DFT results

Calculations on potassium at the barium position in BaIrGa₆ (P4/mmm, no. 123) (1/4 substitution) with r2SCAN meta-GGA yield a lattice constant a of 4.388 Å, a lattice constant c of 8.286 Å, a mean distance from the doped site to its 16 nearest neighbours of 3.448 Å and a change in volume per atom of -0.415 %.
With r2SCAN meta-GGA, we obtain for Rb₄PtAs₂ (R-3m, no. 166) a calculated band gap of 0.0 eV.
With vdW-DF3-opt2, we obtain for the In₅N₂P₂Sb (100) surface (I-4m2, no. 119) (t_film = 5.9 Å) a density of states within about 0.2 eV of the Fermi level of 0.141 states/eV per atom.
When In3Se4 (phase not stated) is measured, the optical gap is 0.55 eV (approximate, self-doped n-type). With DFT-LDA, we obtain for In₃Se₄ (R-3m, no. 166) a calculated band gap of 0.0 eV.
With r2SCAN meta-GGA, we obtain for a neutral molybdenum-on-tantalum antisite defect in Ta₂NbMo₃ (P4/mmm, no. 123) (24-atom supercell) a density of states within about 0.4 eV of the Fermi level of 0.665 states/eV per atom.
With DFT (PBEsol), we obtain for YIrBi (P-62m) (remark: without LO-TO splitting) a top optical phonon of 170 cm-1.
Calculations on a neutral boron interstitial defect in SrAuZn₃ (I4mm, no. 107) (25-atom supercell, referenced to the pure elements) with DFT-LDA (remark: doubtful: it includes the strain energy of another functional's geometry) yield a defect formation energy of 1.5 eV.
Calculations on La₂NiAl₄Ge₂ (I4/mmm, no. 139) with r2SCAN meta-GGA yield a density of states within about 0.2 eV of the Fermi level of 0.506 states/eV per atom.